| Compound | Space group | Theory | Remark | Energy relative to the composition-weighted average of KNbO₃ and RbNbO₃ in their R3m forms [meV atom⁻¹] |
|---|---|---|---|---|
| RbK2Nb3O9 | P3m1 | CAM-B3LYP | doubtful: it includes the strain energy of another functional's geometry | 2.737 |